{"formula": "YInGa2N4", "sg": "I-4", "case": "-2.4% biaxial strain in the (001) plane", "xc": "r2SCAN", "low-frequency dielectric constant": 11.6}
{"formula": "tetragonal GeMg4S5", "sg": "I4", "xc": "r2SCAN", "elastic constant C13 [GPa]": 33.92, "elastic constant C33 [GPa]": 139.0, "elastic constant C44 [GPa]": 47.62, "isotropic Poisson ratio (VRH)": 0.215, "polycrystalline longitudinal elastic wave velocity vl [km/s]": 6.840, "transverse acoustic velocity vT in polycrystalline form [km/s]": 4.121}
{"formula": "monoclinic AtIPb", "sg": "Cm", "xc": "BEEF-vdW", "average electron effective mass [m_e]": 0.32}
{"formula": "hexagonal AuBr2K", "sg": "P63/mmc", "xc": "AM05", "average electron effective mass [m_e]": 0.58}
{"formula": "tetragonal BaPt2ScZn", "sg": "I-4m2", "xc": "r2SCAN", "ab-plane electron-phonon resistivity at room temperature [μΩ cm]": 36.44, "c-axis ρe-ph at room temperature [μΩ cm]": 27.29, "total EPC strength λ": 0.338, "electronic MFP λe (T = 300 K) [nm]": 6.351}
{"formula": "tetragonal AsBiOSr4", "sg": "I4mm", "xc": "PBEsol", "remark": "doubtful", "direction-averaged hole mass mh (harmonic mean) [m_e]": 0.256}
{"formula": "MgHg4STe4", "sg": "I-4m2", "case": "at 4.5 GPa", "xc": "r2SCAN", "a [Å]": 4.460, "cell parameter along the c axis [Å]": 30.52, "ρ_calc [g/cm^3]": 7.490, "⟨dNN⟩ [Å]": 2.677, "min. Hg–1NN distance [Å]": 2.556, "longest Hg bond length in the first coordination shell [Å]": 2.766}
{"formula": "Ga7AlS8", "sg": "P3m1", "case": "-1% uniaxial strain along [11-20]", "xc": "DD-RSH-CAM", "calculated minimum direct energy gap [eV]": 3.370}
{"formula": "trigonal Ba2Cd2Sr", "sg": "P-3m1", "xc": "MACE-MPA-0 (machine-learned potential)", "bulk elastic modulus [GPa]": 16}
{"formula": "tetragonal Cd2RuZr3", "sg": "P4/mmm", "case": "on the lattice of Ti3RuCd2", "xc": "r2SCAN", "lowest Γ-point phonon frequency excluding acoustic modes (imaginary reported as negative) [1/cm]": 81.40}
{"formula": "rhombohedral CdO4Zn3", "sg": "R-3m", "xc": "MACE-MPA-0+D3(BJ) (machine-learned potential)", "elastic constant C44 [GPa]": 59.38, "isotropic Poisson ratio (VRH)": 0.344, "polycrystalline longitudinal elastic wave velocity vl [km/s]": 5.923, "transverse acoustic velocity vT in polycrystalline form [km/s]": 2.887, "θD^el [K]": 438.1}
{"formula": "monoclinic Fe2I6Pb", "sg": "C2/m", "xc": "r²SCAN+rVV10", "remark": "doubtful", "direction-averaged hole mass mh (harmonic mean) [m_e]": 3.451}